DFT results

r2SCAN+rVV10 with HSE06 band edges run on CaSe(100)/SrS2(112), fit 2 finished: valence offset (film less substrate) = -0.606 eV, conduction offset (film less substrate) = -0.135 eV
DFT-r2SCAN run on BiMgZnInO6 (space group R3) finished: bulk modulus = 149 GPa
r2SCAN+rVV10 with HSE06 band edges run on ThRh3(100) on top of cubic ZnS(110) (remark: this method failed a lab check: a barrier's change between two metals on one substrate) finished: electron barrier = 1.58 eV, hole barrier = 1.83 eV
HSE06 + spin-orbit coupling run on In0.5Ga0.5As0.9375Sb0.0625/Al0.75Ga0.25As0.3125Sb0.6875 heterojunction, pseudomorphic on InP(001) finished: electron barrier from the first layer into the second = 0.949 eV, hole barrier from the first layer into the second = -0.219 eV, calculated first layer's gap = 0.562 eV, calculated second layer's gap = 1.29 eV
r2SCAN+rVV10 run on NaCl(100) on a MgSiAs2(001) substrate finished: work of separation = 0.210 J/m², shortest distance across = 2.42 Å, interface dipole = -0.753 eV
r2SCAN+rVV10 with HSE06 band edges run on monolayer InSe on NbSe2 (remark: this method failed a lab check: a barrier's change between two contacts, against spectra) finished: electron barrier = 1.53 eV, hole barrier = 0.883 eV
HSE06 + spin-orbit coupling run on In0.25Ga0.75As0.125Sb0.875/In0.125Al0.625Ga0.25As0.1875Sb0.8125 heterojunction, pseudomorphic on GaSb(001) finished: electron barrier from the first layer into the second = 0.589 eV, hole barrier from the first layer into the second = 0.351 eV, calculated first layer's gap = 0.361 eV, calculated second layer's gap = 1.30 eV
DFT-r2SCAN run on Fe8Co5B2 (space group I41/amd) finished: volume = 11 Å³/atom